First-principles data

Compound & Symmetry & Case & measured & Method & Result \\
\hline
cubic MgCa$_2$Li & #225 & Zr on the Ca site (Zr$_{\mathrm{Ca}}$), 1-in-16 replacement & - & DFT-PBE & cell parameter a 7.872 Å; average distance from the dopant site to its 8 nearest neighbors 3.202 Å; lattice volume change on a per-atom basis -3.047 % \\
tungsten mononitride (WN) & - & (11-20)-oriented slab, thickness ≈ 7 Å & - & DFT-PBE & cell parameter a 2.905 Å; lattice constant b 4.969 Å; average nearest-neighbor distance 2.140 Å; thickness between the outermost atoms 5.588 Å \\
rhombohedral ZnGeBr$_6$ & #146 & - & - & PBE+D3(BJ) & cell parameter a 6.440 Å; unit cell dimension c 18.46 Å; crystallographic density D$_x$ 4.638 g/cm^3; average nearest-neighbor distance 2.525 Å; average layer spacing d$_{avg}$ 6.154 Å \\
HfAl2 & Fd-3m & Au substituting for Al, 3.12% Au & - & DFT-r2SCAN & cell parameter a 7.425 Å; average distance from the dopant site to its 6 nearest neighbors 2.599 Å; lattice volume change on a per-atom basis 0.016 % \\
orthorhombic TaAu$_3$S$_2$Te$_2$ & #35 & (010) biaxial strain ε$_∥$ = -0.8%, ordered-cell indexing & - & DFT (LDA) & cell parameter a 8.106 Å; lattice constant b 8.752 Å; unit cell dimension c 5.881 Å \\
NaCl-type tin selenide & - & Sb on the Sn site (Sb$_{\mathrm{Sn}}$), 1-in-16 replacement & - & DFT-PBEsol & cell parameter a 5.942 Å; average distance from the dopant site to its 6 nearest neighbors 2.939 Å; lattice volume change on a per-atom basis -0.226 % \\
rhombohedral Mg$_{17}$La$_2$ & #166 & Ba on the La site (Ba$_{\mathrm{La}}$), 1-in-4 replacement & - & DFT-r2SCAN & cell parameter a 10.40 Å; unit cell dimension c 15.33 Å; average distance from the dopant site to its 19 nearest neighbors 3.851 Å; lattice volume change on a per-atom basis 1.746 % \\
CuAl2-type CrSb2 & I4/mcm & - & CrSb2 (loellingite, Pnnm): density 7.25 g/cm³ (80 K) & DFT-PBEsol & cell parameter a 6.415 Å; unit cell dimension c 5.659 Å; crystallographic density D$_x$ 8.430 g/cm^3; average nearest-neighbor distance 2.795 Å; minimum interatomic distance 2.795 Å \\